First-principles data

According to RPBE, fcc Ir Σ3(111)[1-10] symmetrical tilt grain boundary with Cu solute (A = 0.77 nm² per solute) (remark: the same calculation in r2SCAN missed its lab check) has a solute binding energy at the most stable site relative to a substitutional site in bulk Ir, negative if bound of -0.20 eV.
According to GGA-PBEsol, the Σ7 (41-50)[0001] symmetric tilt grain boundary in hcp Hf (remark: not checked against measurements; a lower structure may exist; the work of separation may be too high; may not be converged; may depend on the cell's size; the boundary is a wide layer) has a separation energy of 3.52 J m-2.
At the LAK on r²SCAN geometries level, a Zn atom (neighbours O at 1.92, 2.03 and 2.06 Å; H at 1.70 Å; nearest metal Zn at 3.16 Å; 1.7 Å from the defect) at an O vacancy holding one H (charge 0; as H on metal; the missing O was bonded to 4 Zn; nearest metals Zn at 2.0 Å, Zn at 2.0 Å, Zn at 2.0 Å, Zn at 2.2 Å and Zn at 3.2 Å) in a-InGaZnO (In:Ga:Zn = 1:3:6) (remark: a learned potential made the glass; it may ionize in a larger cell; this form is never the stable one in HSE06) shows a l = 0 component of the spin population in the atom's PAW augmentation sphere of 0.007 electrons, an α minus β p-electron population in the atom's PAW sphere of 0.009 electrons and a d-orbital spin population in the atom's PAW sphere of 0.004 electrons.
According to r2SCAN meta-GGA, interstitial H in zinc-blende GaP in F-43m (in its lowest form at each charge) (remark: not checked against measurements) has a charge-state transition level (+/−) referenced to the VBM of 1.02 eV, a linear pressure coefficient of ε(+1/-1) − E_VBM of -29 meV/GPa and a d(E_C − E_T)/dp, +1/-1 level of 10 meV/GPa.
According to CCSD(T)//ωB97X-D3(BJ), Ir(CO)⁻ formation from gaseous Ir(CO)2 by electron-induced dipolar dissociation with loss of CO⁺ (remark: not checked against measurements; includes a large, rough spin-orbit shift) has a thermochemical threshold at 0 K of 14.48 eV.
At the r²SCAN (VASP) level, CsCl-type AlRu (remark: not checked against measurements) shows a ballistic-limit conductance per cross-sectional area, current crossing the (001) plane of 1.27 ×10¹⁵ S/m², a ballistic-limit conductance per cross-sectional area, current crossing the (110) plane of 1.35 ×10¹⁵ S/m², a ballistic-limit conductance per cross-sectional area, current crossing the (111) plane of 1.37 ×10¹⁵ S/m² and an orientation-averaged ballistic conductance per unit area of 1.35 ×10¹⁵ S/m².
At the r²SCAN-D4//ωB97X-D3(BJ) level, the gas-phase dissociative ionization e⁻ + ReO(OMe) → Re(OMe)⁺ + O + 2 e⁻ (remark: not checked against measurements) shows a thermochemical threshold at 0 K of 14.42 eV.
At the r²SCAN+rVV10 level, Sb_Sn defect in a free-standing 1T-SnS2 monolayer (remark: such values missed their lab check) shows a charge-state transition level (+/0) referenced to the VBM of 1.04 eV, a charge-state transition level (+/0) under the CBM of 0.91 eV, a (+1/0) charge transition level relative to the vacuum level of -6.07 eV, a charge-state transition level (0/−) referenced to the VBM of 1.67 eV, a charge-state transition level (0/−) under the CBM of 0.28 eV and a (0/-1) charge transition level relative to the vacuum level of -5.44 eV.